## C10H14INO3 (P-1)
r²SCAN+rVV10 results
minimum carbon–hydrogen bond distance d_min: 1.09 Å
minimum carbon–oxygen bond distance d_min: 1.21 Å
minimum carbon–nitrogen bond distance d_min: 1.39 Å
minimum carbon–iodine bond distance d_min: 2.21 Å

## La2 Ni1 P4 Pt3 (P-4m2, No. 115)
r²SCAN results
minimum platinum–phosphorus bond distance d_min: 2.41 Å
minimum nickel–phosphorus bond distance d_min: 2.46 Å
minimum lanthanum–nickel bond distance d_min: 3.19 Å

## Ca6 Cl1 N1 Sn2 (Fm-3m, No. 225)
r²SCAN+rVV10 results
minimum calcium–nitrogen bond distance d_min: 2.34 Å
minimum calcium–chlorine bond distance d_min: 2.70 Å
minimum calcium–tin bond distance d_min: 3.57 Å

## Bi1 Cu1 S4 Sn1 (Imma, No. 74)
r²SCAN results
minimum copper–sulfur bond distance d_min: 2.30 Å
minimum tin–sulfur bond distance d_min: 2.58 Å
minimum bismuth–sulfur bond distance d_min: 2.78 Å

## Sc4CoRh (C2/c)
r²SCAN results
minimum scandium–cobalt bond distance d_min: 2.61 Å
minimum scandium–rhodium bond distance d_min: 2.70 Å

## Ba2 Br2 Hg1 O2 (C2/m, No. 12)
r²SCAN+rVV10 results
minimum mercury–oxygen bond distance d_min: 1.99 Å
minimum barium–oxygen bond distance d_min: 2.57 Å
minimum mercury–bromine bond distance d_min: 3.39 Å

## Ba1 Bi2 Ga1 (P4/mmm, No. 123)
r²SCAN+rVV10 results
minimum barium–gallium bond distance d_min: 3.48 Å
Bi–Bi nearest-neighbor distance: 3.48 Å

## MgTi2Co2Ir2Al (P-4m2)
r²SCAN results
minimum iridium–aluminum bond distance d_min: 2.59 Å
minimum titanium–cobalt bond distance d_min: 2.59 Å
minimum titanium–iridium bond distance d_min: 2.59 Å
minimum magnesium–cobalt bond distance d_min: 2.63 Å

## Au1 Cd1 La1 (P-62m, No. 189)
r²SCAN results
minimum gold–cadmium bond distance d_min: 2.87 Å
minimum lanthanum–gold bond distance d_min: 3.17 Å

## Cs3 Pr2 S6 Tm1 (C2/m, No. 12)
r²SCAN+rVV10 results
minimum thulium–sulfur bond distance d_min: 2.74 Å
minimum praseodymium–sulfur bond distance d_min: 2.88 Å
minimum cesium–sulfur bond distance d_min: 3.45 Å

## Mg2 Y13 (P-1, No. 2)
r²SCAN results
minimum yttrium–magnesium bond distance d_min: 3.23 Å
Y–Y nearest-neighbor distance: 3.39 Å

## Pd2 Ti1 Zn3 (P4mm, No. 99)
r²SCAN results
minimum palladium–zinc bond distance d_min: 2.64 Å
Zn–Zn nearest-neighbor distance: 2.65 Å
minimum titanium–palladium bond distance d_min: 2.67 Å